{"formula": "Ni(CO)* on Si-terminated NiSi2(111) precovered with 10.4 Si*/nm²", "case": "1.15 nm² surface supercell", "xc": "rev-vdW-DF2", "remark": "this method missed its lab check on clean surfaces", "formation energy taking Ni(s), CH4(g), H2O(g) and H2(g) as the reference states [eV]": 1.20, "adsorption energy relative to that on the clean surface (positive = destabilized) [eV]": 0.27}
{"formula": "single Au atom adsorbed at an A-type, square-microfaceted step of Rh(111)", "xc": "transition-state theory on r2SCAN+rVV10 with PBEsol's prefactor", "remark": "this method missed its lab check on barriers; the slab's magnetism may be an artefact", "step-edge diffusion hop rate per path along the lower side of the step at 25 °C [s⁻¹]": 400000, "step-edge diffusion hop rate per path along the lower side of the step at 100 °C [s⁻¹]": 9.2e+06, "step-edge diffusion hop rate per path along the lower side of the step at 250 °C [s⁻¹]": 3.4e+08, "step-edge diffusion hop rate per path along the lower side of the step at 400 °C [s⁻¹]": 2.5e+09}
{"formula": "wurtzite gallium(III) nitride", "case": "F–F defect pair (F_N–F_N), charge +1, spin 1/2, about C1 symmetry, nucleus: Ga with 4 N at 1.94 to 1.95 Å, 3.2 Å from the atom with the most spin", "xc": "PBEsol on HSE06 geometries", "remark": "this charge is never the stable one; the isotropic part lacks core polarization", "A_iso(⁶⁹Ga) [MHz]": 72.5, "anisotropic part (A∥ − a_iso)/2 of the ⁶⁹Ga hyperfine interaction [MHz]": 4.46}
{"formula": "amorphous phase of In-Ga-Zn-O with 5:1:3 cation stoichiometry", "case": "In atom (neighbours O at 2.12, 2.14, 2.18, 2.19, 2.44 and 2.59 Å; nearest metal Zn at 3.31 Å; 2.68 Å from the defect) at interstitial H (charge +1; as a hydroxyl; nearest metals In at 2.6 Å, In at 2.6 Å, In at 2.7 Å, In at 2.7 Å and In at 2.8 Å)", "xc": "r²SCAN", "remark": "such values missed their lab check, which had only other elements; a learned potential made the glass", "¹¹⁵In quadrupole coupling C_Q (eQV_zz/h) [MHz]": -190, "asymmetry parameter η of the electric field gradient tensor": 0.42}
{"formula": "the reaction Al(CH3)3* → Al(CH3)2* + CH3* on Al/Co-terminated CoAl(110) precovered with 3.3 PF3 per nm²", "case": "0.91 nm² cell", "xc": "harmonic transition-state theory on r2SCAN+rVV10//rev-vdW-DF2", "remark": "the same calculation in rev-vdW-DF2 missed its lab check on clean surfaces' barriers; it may split as it lands; the energy of spin polarization is rev-vdW-DF2's; no saddle, as the path falls straight to the products; the slab's lower magnetic state isn't used; DFT didn't follow the whole path", "lg(k_fwd/s⁻¹) at 200 °C": 9.7, "lg(k_fwd/s⁻¹) at 300 °C": 10.3, "lg(k_fwd/s⁻¹) at 400 °C": 10.7}
{"formula": "glassy Hf2Si2O5N2", "case": "reaction Si-O + H2 → Si-H + H-O of one molecule with one Si-O bond, at one 1.59 Å bond picked as typical, with the attacked Si bonded to 2 O and 2 N, and the leaving O to 1 Si and 1 Hf at an angle of 171° to the bond", "xc": "PBE0-D3(BJ) on r2SCAN+rVV10 geometries", "remark": "a learned potential made the glass; the attacked bond doesn't fully break", "calculated zone-centre energy gap of the cell at the reaction's saddle point [eV]": 4.46, "calculated band gap Eg of the simulation cell (Γ point, product) [eV]": 4.78}
{"formula": "HCHO* → CH2* + O*, Ru(0001), 1.9 chd nm⁻² precoverage", "case": "1.59 nm² cell, chd: 1,3-cyclohexadiene", "xc": "optB88-vdW//rev-vdW-DF2", "remark": "the same calculation in rev-vdW-DF2 missed its lab check on clean surfaces' barriers", "activation energy (Ea) relative to the adsorbed reactant state [eV]": 0.94, "reverse activation barrier from the separately adsorbed products [eV]": 1.90}
{"formula": "cubic yttria", "sg": "Ia-3, #206", "case": "yttrium–oxygen divacancy (V_Y–V_O), charge -3, on the Y site with 6 O at 2.28 Å, atom: Y with 5 O at 2.21 to 2.42 Å, 2.3 Å from the defect", "xc": "r²SCAN", "remark": "the vacancy's electrons may be shared out unevenly", "ground-state partial charge on yttrium from Bader analysis [e]": 1.62, "change in Y Bader charge relative to the perfect crystal [e]": -0.58}
{"formula": "alpha-quartz SiO2", "sg": "P3221", "case": "S on O's site next to Sn on Si's site, charge +3, spin 1/2, about C1 symmetry, nucleus: S with 2 O at 1.55 Å, part of the defect and with the most spin", "xc": "PBEsol on HSE06 geometries", "remark": "the sign means little, as η is near 1", "CQ(³³S) [MHz]": -30.9}
{"formula": "w-aluminum nitride", "case": "Sc–Ge defect pair (Sc_Al–Ge_Al), minimum-energy configuration at every charge state", "xc": "DD-r2SCAN", "remark": "not checked against measurements", "algebraically smallest eigenvalue of Pij, the elastic dipole tensor, in the -1 charge state with EF at the valence-band edge (positive if the crystal expands) [eV]": 11.4, "elastic dipole tensor, middle principal component, q = -1, EF at VBM, positive if the defect expands the lattice [eV]": 23.2, "largest principal elastic dipole component, q = -1, Fermi level referenced to and set at the VBM (positive sign for lattice dilation) [eV]": 26.2}
{"formula": "P monomer on Pt(100)", "xc": "RPBE", "remark": "not checked against measurements", "energy change on adsorbing an isolated atom on the surface (negative if bound) [eV]": -5.988}
{"formula": "4H-SiC", "sg": "P63mc", "case": "La on C's site, 4H polytype, hexagonal (h) C site, charge +2, 1 unpaired electron, La relaxed off the site, no free-carrier scattering, 1e20 defects/cm³, averaged over directions", "xc": "r2SCAN + T-matrix and Boltzmann transport", "remark": "this method missed its lab check on dopants that give free carriers; leaves out scattering by the defect's spin or reorientation", "LTC at room temperature with the defect modelled solely by its mass difference ΔM [W m⁻¹ K⁻¹]": 148}
{"formula": "the reaction CH* → C* + H* on Si-terminated tetragonal WSi2(112) precovered with 4.8 Cl per nm²", "case": "1.24 nm² cell", "xc": "RPBE//rev-vdW-DF2", "remark": "the surface itself rearranges", "activation energy (Ea) relative to the adsorbed reactant state [eV]": 1.87, "reverse activation barrier from the separately adsorbed products [eV]": 0.61, "transition-state destabilization relative to the clean surface, both energies referenced to the gas (positive = less stable) [eV]": 0.17}
{"formula": "a Ga dangling bond (backed by three N) with added Br near the interface of Si3N4 on the polar faces of GaN", "case": "0.6 Å into the GaN from interface 1, the Ga face, (0001), of GaN against Si3N4", "xc": "r²SCAN", "remark": "one site in one model; the defect moves or rebonds away from this site; the site was built around H, so may be tight; a lower structure may be missing; the passivant also bonds to other atoms; not checked against measurements", "binding energy with respect to free atomic bromine for a Fermi level at the GaN conduction-band edge (positive means favourable) [eV]": 1.42}
{"formula": "Br_S-doped wurtzite CdS (P63mc, 2.78% of S sites, 5.5×10²⁰ cm⁻³)", "case": "without spin-orbit coupling, r2SCAN+rVV10 cell size and shape kept as before doping, periodically spaced neutral dopants", "xc": "HSE06 on r2SCAN geometries", "remark": "this method missed its lab check", "Fermi level relative to the valence band maximum [eV]": 3.106, "energy upshift ΔE of the fundamental absorption edge [eV]": 1.043, "electron optical mass [m_0]": 0.356, "unscreened free-carrier plasma energy [eV]": 1.47}
{"formula": "SiMe3(NHSiMe3) adsorbed on bare In0.5Ga0.5As(110)", "case": "molecular adsorption, coverage 0.51 nm⁻²", "xc": "rev-vdW-DF2//r2SCAN+rVV10", "remark": "the same calculation in r2SCAN+rVV10 missed its lab check; the alloy is an ordered stand-in", "adsorption energy, defined as E(adsorbate/surface) − E(surface) − E(free adsorbate) [eV]": -0.69}